First-principles data

DFT (r2SCAN) predicts that a Rh atom occupying a Si lattice site (RhSi) in β-Si3N4 [#176] (total magnetic moment 1 μB for q = -4 and 0 μB for q = -5) (remark: an unsure charge correction; such energies were too low in their lab check) has a vertical excitation energy from the defect level to the CBM, initial charge state -5 of 0.88 eV and a vertical PL energy, valence band hole captured by the defect at q = -5 of 4.11 eV. HISS predicts that Rh at an interstitial site (Rh_i) in baddeleyite-type HfO2 (total magnetic moment 1 μB for q = +4 and 0 μB for q = +3) (remark: an unsure charge correction; the host also self-traps holes; such values missed their lab check) has a vertical photoionization energy for hole emission from charge state +4 of 1.38 eV. hybrid DFT (HSE06) predicts that a Ga-site vacancy (VGa) in monoclinic Ga2O3 (on Ga bonded to 4 O at 1.84 Å on average, magnetization 3 μB per cell at charge +2 and 2 μB per cell at charge +1) (remark: the same atoms are lower as another defect; the spin is unsure; the host also self-traps holes; such energies were too low in their lab check) has a vertical photoionization energy for hole emission from charge state +2 of 1.88 eV.